[HISS] Zn3S2Te (P3m1), (11-20) surface, 4.0 Å film: computed band gap = 4.10 eV
[optB88-vdW] Sn₅SiGe₄ (Cm): computed band gap = 0.00 eV
[HSE06] Ni₂AgIn₂, (112̄0)-oriented film, about 9 Å thick, with Co for the outermost Ag: computed band gap = 0.00 eV
[TPSSh] RbLi2AsCl6 (R-3): computed band gap = 4.36 eV